Calculated properties

1. Ir(CH3C(O)CC(CH3)O)(cod) adsorbed on Ir(111), cod: 1,5-cyclooctadiene: rev-vdW-DF2 shortest bond between an Ir atom of the adsorbate and an Ir atom of the surface 2.62 Å, minimum adsorbate–surface O–Ir distance 2.09 Å, minimum adsorbate–surface C–Ir distance 2.10 Å, longest C–C bond in the adsorbed species 1.54 Å, longest carbon-oxygen bond length in the adsorbate 1.31 Å, Ir–O bond length in the adsorbate 2.14 Å